## germanium, Pt_Ge defect, at the measured lattice, charge -1, spin 1/2, about Cs symmetry, nucleus: Ge with 1 Pt at 2.39 Å and 3 Ge at 2.44 to 2.49 Å, 2.39 Å from the atom with the most spin, mean of 2 alike
r2SCAN on HSE06 geometries results
remark: sensitive to the k-mesh; rough, as it's sensitive to the k-mesh; the isotropic part lacks core polarization
isotropic ⁷³Ge hyperfine coupling a: -54.6 MHz
axial ⁷³Ge hyperfine coupling b (A∥ = a + 2b): -4.92 MHz

## zinc blende Si₀.₅Ge₀.₅, B_Si–Fᵢ, an ordered alloy, charge -1, spin 1/2, about C3v symmetry, nucleus: Ge with 1 F at 2.20 Å and 3 Si at 2.36 Å, with the most spin
PBEsol on HSE06 geometries results
remark: this charge is never the stable one; probably depends on the cell's size; the isotropic part lacks core polarization
isotropic ⁷³Ge hyperfine coupling a: -46.6 MHz
axial ⁷³Ge hyperfine coupling b (A∥ = a + 2b): -10.2 MHz

## alpha-quartz germania [P3₁21, no. 152], Al_Ge–N_O, charge +1, spin 1/2, about C1 symmetry, nucleus: Ge with 4 O at 1.71 to 1.77 Å, 4.21 Å from the atom with the most spin
r2SCAN on HSE06 geometries results
remark: the isotropic part lacks core polarization
isotropic ⁷³Ge hyperfine coupling a: -5.26 MHz
axial ⁷³Ge hyperfine coupling b (A∥ = a + 2b): -0.41 MHz